DFT results

LaHg [R-3m] was studied in DFT-PBEsol, where its density of electronic states g(E) within roughly 0.4 eV on either side of the Fermi level equals 1.118 states/eV per atom, its shear modulus (VRH average) equals 16.25 GPa, its E_Hill equals 44.63 GPa, its C11 equals 87.87 GPa, its C12 equals 47.26 GPa and its C13 equals 40.09 GPa.